Calculated properties

C7H7ClO4 [P-1], at 1 gigapascals by mBJ (remark: doubtful) => harmonic average of the effective mass of holes over crystal directions 3.823 m_0
RbBeSb [P63/mmc] by mBEEF => harmonic average of the effective mass of holes over crystal directions 0.308 m_0
C10Br8N2 [P21/c], at 3 gigapascals by r2SCAN+D3(BJ)-ATM (remark: doubtful) => harmonic average of the effective mass of holes over crystal directions 2.475 m_0
ZnSn2O3 [P4mm] by rev-vdW-DF2 => harmonic average of the effective mass of holes over crystal directions 0.850 m_0
C8H12S4 [P-1], at 4.5 gigapascals by rVV10 (remark: doubtful: the cell isn't fully relaxed) => harmonic average of the effective mass of holes over crystal directions 1.876 m_0
CaPb2Hf3O9 [Cmmm], at 4.5 gigapascals by DFT-PBEsol (remark: doubtful) => harmonic average of the effective mass of holes over crystal directions 1.625 m_0
PbSrSTe [R3m] by DFT-r2SCAN => harmonic average of the effective mass of holes over crystal directions 0.562 m_0, shear modulus (VRH average) 24.37 GPa, Young's modulus (Voigt–Reuss–Hill average) 61.61 GPa, C11 73.43 GPa, C12 26.12 GPa
C11H8BrN3O [P-1], at 2 GPa by r2SCAN+D3(BJ) (remark: doubtful) => harmonic average of the effective mass of holes over crystal directions 1.888 m_0
BaSc2B2O7 [Cmcm] by DFT-r2SCAN => harmonic average of the effective mass of holes over crystal directions 2.392 m_0
MgScNO [Pbcm], at 4.5 GPa by TASK (remark: doubtful) => harmonic average of the effective mass of holes over crystal directions 0.508 m_0
GeBi2Te4 [R-3m], ε_[11-20] = -3.6%, uniaxial by TASK (remark: doubtful) => harmonic average of the effective mass of holes over crystal directions 0.190 m_0
Ga2S2Te [I41md], [100] axis strained by +1%, remaining dimensions unchanged by DFT-r2SCAN (remark: doubtful) => harmonic average of the effective mass of holes over crystal directions 1.723 m_0
AgCuBi2O2Se2 [P-4m2] by LAK (remark: doubtful) => harmonic average of the effective mass of holes over crystal directions 1.121 m_0
post-perovskite MgGeO3 [Cmcm] by LAK => harmonic average of the effective mass of holes over crystal directions 1.607 m_0
CdTe2O5 [C2/c] by MS1 (remark: doubtful) => harmonic average of the effective mass of holes over crystal directions 3.384 m_0
Al6NP4As [P3m1] by DFT-r2SCAN => harmonic average of the effective mass of holes over crystal directions 0.376 m_0, shear modulus (VRH average) 37.54 GPa, Young's modulus (Voigt–Reuss–Hill average) 99.52 GPa, C11 136.3 GPa, C12 88.38 GPa